At the PBEsol on HSE06 geometries level, a nearest-neighbor V_Si–S_Si pair in diamond cubic Si (charge +1, spin 1/2, about Cs symmetry, nucleus: Si with 3 Si at 2.34 Å, with the most spin) shows an integrated spin magnetization in the atom's Voronoi volume of 0.389 electrons.